amorphous In-Zn mixed oxide with a molar In-to-Zn ratio of 5:1, In atom (with a share of the trapped electrons; neighbours O at 2.10, 2.17 and 2.21 Å; nearest metal In at 2.82 Å; 3.06 Å from the defect) at interstitial H (charge -1; as a hydroxyl; nearest metals In at 2.6 Å, In at 2.8 Å, In at 2.8 Å, In at 2.8 Å and In at 2.8 Å) | DFT (r2SCAN) (remark: not checked against measurements; a learned potential made the glass; it may ionize in a larger cell; metals trap two of the electrons, and in HSE06 such forms are almost never as stable as charge +1; includes a lasting rearrangement of the glass; without the cell's charged background, about 0.2 eV higher per unit of positive charge; with the core hole its sign may differ) | initial-state ΔBE(In 1s) vs. the In mean in the defect-free film 0.39 eV | initial-state In 1s core-level shift (CLS) from the same atom's binding energy in the pristine structure -0.32 eV
amorphous In-Ga-Zn oxide (In:Ga:Zn = 5:1:3), In atom (with a share of the trapped electrons; neighbours O at 2.10, 2.17, 2.21 and 2.33 Å; nearest metal In at 2.90 Å; 1.83 Å from the defect) at an O vacancy with one H 2.5 Å away (charge -1; as H on metal; the missing O was bonded to 3 In and 1 Zn; the metals nearest to the vacant site are In at 1.6 Å, In at 1.8 Å, Zn at 2.7 Å, In at 2.7 Å and In at 3.3 Å) | DFT (r2SCAN) (remark: not checked against measurements; a learned potential made the glass; metals trap two of the electrons, and in HSE06 such forms are almost never as stable as charge +1; without the cell's charged background, about 0.2 eV higher per unit of positive charge; with the core hole its sign may differ) | initial-state ΔBE(In 1s) vs. the In mean in the defect-free film 0.24 eV | initial-state In 1s core-level shift (CLS) from the same atom's binding energy in the pristine structure 0.13 eV
low-density non-crystalline InGaZnO4 (mass density 5.53 g/cm³), In atom (bonded to 6 O; 3.75 Å from the defect) at an O vacancy with one H 2.7 Å away (charge -1; as H on metal; the missing O was bonded to 2 In and 1 Zn; the metals nearest to the vacant site are Zn at 1.7 Å, In at 1.7 Å, In at 2.3 Å, Zn at 3.2 Å and In at 3.3 Å) | DFT (r2SCAN) (remark: not checked against measurements; a learned potential made the glass; metals trap two of the electrons, and in HSE06 such forms are almost never as stable as charge +1; without the cell's charged background, about 0.2 eV higher per unit of positive charge; with the core hole its sign may differ) | initial-state ΔBE(In 1s) vs. the In mean in the defect-free film 0.41 eV | initial-state In 1s core-level shift (CLS) from the same atom's binding energy in the pristine structure -0.03 eV
a-InGaZnO (In:Ga:Zn = 2:3:1), In atom (bonded to 4 O; to 5 O without the defect; 2.37 Å from the defect) at an O vacancy holding one H (charge +1; as H on metal; the missing O was bonded to 2 In and 2 Ga; nearest metals Ga at 1.9 Å, Ga at 2.2 Å, In at 2.4 Å, In at 2.4 Å and Zn at 3.5 Å) | DFT (r2SCAN) (remark: not checked against measurements; a learned potential made the glass; without the cell's charged background, about 0.2 eV higher per unit of positive charge; with the core hole its sign may differ) | initial-state ΔBE(In 1s) vs. the In mean in the defect-free film 0.76 eV | initial-state In 1s core-level shift (CLS) from the same atom's binding energy in the pristine structure 0.48 eV
amorphous In2O3, In atom (bonded to 5 O; 3.99 Å from the defect) at an O vacancy with one H 2.5 Å away (charge -1; as H on metal; the missing O was bonded to 3 In; the metals nearest to the vacant site are In at 1.7 Å, In at 2.0 Å, In at 2.5 Å, In at 3.3 Å and In at 4.0 Å) | DFT (r2SCAN) (remark: not checked against measurements; a learned potential made the glass; it may ionize in a larger cell; metals trap two of the electrons, and in HSE06 such forms are almost never as stable as charge +1; without the cell's charged background, about 0.2 eV higher per unit of positive charge; with the core hole its sign may differ) | initial-state ΔBE(In 1s) vs. the In mean in the defect-free film -0.26 eV | initial-state In 1s core-level shift (CLS) from the same atom's binding energy in the pristine structure -0.03 eV
amorphous In-Ga-Zn oxide (In:Ga:Zn = 2:1:3), In atom (bonded to 6 O; 2.70 Å from the defect) at interstitial H (charge +1; as a hydroxyl; nearest metals Ga at 2.4 Å, Zn at 2.6 Å, Zn at 2.7 Å, In at 2.7 Å and Ga at 3.0 Å) | DFT (r2SCAN) (remark: not checked against measurements; a learned potential made the glass; without the cell's charged background, about 0.2 eV higher per unit of positive charge; with the core hole its sign may differ) | initial-state ΔBE(In 1s) vs. the In mean in the defect-free film 0.18 eV | initial-state In 1s core-level shift (CLS) from the same atom's binding energy in the pristine structure 0.22 eV
amorphous In-Ga mixed oxide with a molar In-to-Ga ratio of 2:1, In atom (bonded to 6 O; 3.60 Å from the defect) at an O vacancy holding one H (charge -1; as H on metal; the missing O was bonded to 1 In and 2 Ga; nearest metals In at 1.7 Å, Ga at 1.9 Å, Ga at 2.4 Å, In at 3.2 Å and Ga at 3.4 Å) | DFT (r2SCAN) (remark: not checked against measurements; a learned potential made the glass; it may ionize in a larger cell; metals trap two of the electrons, and in HSE06 such forms are almost never as stable as charge +1; without the cell's charged background, about 0.2 eV higher per unit of positive charge; with the core hole its sign may differ) | initial-state ΔBE(In 1s) vs. the In mean in the defect-free film -0.09 eV | initial-state In 1s core-level shift (CLS) from the same atom's binding energy in the pristine structure 0.00 eV
amorphous In-Zn oxide (In:Zn = 2:1), In atom (bonded to 5 O; 3.99 Å from the defect) at interstitial H (charge -1; as H on metal; nearest metals Zn at 1.6 Å, Zn at 2.2 Å, Zn at 2.7 Å, In at 2.8 Å and Zn at 3.0 Å) | DFT (r2SCAN) (remark: not checked against measurements; a learned potential made the glass; usually not the lowest form at this charge; includes a lasting rearrangement of the glass; without the cell's charged background, about 0.2 eV higher per unit of positive charge; with the core hole its sign may differ) | initial-state ΔBE(In 1s) vs. the In mean in the defect-free film 0.36 eV | initial-state In 1s core-level shift (CLS) from the same atom's binding energy in the pristine structure 0.08 eV
amorphous In-Ga-Zn oxide (In:Ga:Zn = 3:2:1), In atom (bonded to 6 O; 3.71 Å from the defect) at interstitial H (charge -1; as H on metal; nearest metals In at 1.8 Å, Ga at 1.9 Å, Ga at 2.3 Å, In at 2.6 Å and Ga at 3.7 Å) | DFT (r2SCAN) (remark: not checked against measurements; a learned potential made the glass; usually not the lowest form at this charge; includes a lasting rearrangement of the glass; without the cell's charged background, about 0.2 eV higher per unit of positive charge; with the core hole its sign may differ) | initial-state ΔBE(In 1s) vs. the In mean in the defect-free film 0.18 eV | initial-state In 1s core-level shift (CLS) from the same atom's binding energy in the pristine structure -0.04 eV
a-InGaZnO (In:Ga:Zn = 3:1:1), In atom (bonded to 6 O; 2.32 Å from the defect) at interstitial H (charge +1; as a hydroxyl; nearest metals In at 2.3 Å, In at 2.6 Å, In at 2.7 Å, In at 2.9 Å and In at 3.3 Å) | DFT (r2SCAN) (remark: not checked against measurements; a learned potential made the glass; includes a lasting rearrangement of the glass; without the cell's charged background, about 0.2 eV higher per unit of positive charge; with the core hole its sign may differ) | initial-state ΔBE(In 1s) vs. the In mean in the defect-free film 0.14 eV | initial-state In 1s core-level shift (CLS) from the same atom's binding energy in the pristine structure 0.32 eV
amorphous In-Ga-Zn oxide (In:Ga:Zn = 4:1:1), In atom (bonded to 6 O; 3.83 Å from the defect) at an O vacancy holding one H (charge +1; as H on metal; the missing O was bonded to 2 In, 1 Ga and 1 Zn; nearest metals Ga at 1.9 Å, In at 2.3 Å, Zn at 2.5 Å, In at 2.7 Å and In at 3.9 Å) | DFT (r2SCAN) (remark: not checked against measurements; a learned potential made the glass; without the cell's charged background, about 0.2 eV higher per unit of positive charge; with the core hole its sign may differ) | initial-state ΔBE(In 1s) vs. the In mean in the defect-free film -0.35 eV | initial-state In 1s core-level shift (CLS) from the same atom's binding energy in the pristine structure 0.09 eV
amorphous In-Zn mixed oxide with a molar In-to-Zn ratio of 1:1, In atom (with a share of the trapped electrons; neighbours O at 2.09, 2.38, 2.38, 2.39 and 2.48 Å; nearest metal Zn at 2.75 Å; 2.98 Å from the defect) at interstitial H (charge -1; as a hydroxyl; nearest metals Zn at 2.4 Å, Zn at 2.5 Å, Zn at 2.8 Å, Zn at 2.8 Å and Zn at 2.8 Å) | DFT (r2SCAN) (remark: not checked against measurements; a learned potential made the glass; it may ionize in a larger cell; metals trap two of the electrons, and in HSE06 such forms are almost never as stable as charge +1; without the cell's charged background, about 0.2 eV higher per unit of positive charge; with the core hole its sign may differ) | initial-state ΔBE(In 1s) vs. the In mean in the defect-free film 0.28 eV | initial-state In 1s core-level shift (CLS) from the same atom's binding energy in the pristine structure -0.01 eV